Q: What does MACE-MPA-0 (machine-learned potential) give for a neutral Al vacancy in hexagonal Pt$_5$Al in P$\bar{6}$2m, no. 189 (36-atom host supercell, Al-rich regime)?
A: The formation enthalpy is 3.62 eV.

Q: What does r2SCAN+rVV10 give for a neutral Fe vacancy in tetragonal FePdNi in I4mm, no. 107 (27-atom supercell, elemental reference states)?
A: The formation enthalpy is 1.77 eV.

Task: estimate the r2SCAN result for neutral interstitial Si in orthorhombic Ca$_2$Pt$_3$PdSi$_4$ in C222, no. 21 (30-atom supercell, elemental reference states) (remark: doubtful).
Answer: formation enthalpy 2.25 eV

Q: What does HSE06 give for a neutral Rh vacancy in rhombohedral Mg$_4$Rh$_2$AuCu in R$\bar{3}$m, no. 166 (32-atom supercell, elemental reference states) (remark: doubtful: it includes the strain energy of another functional's geometry)?
A: The formation enthalpy is 1.16 eV.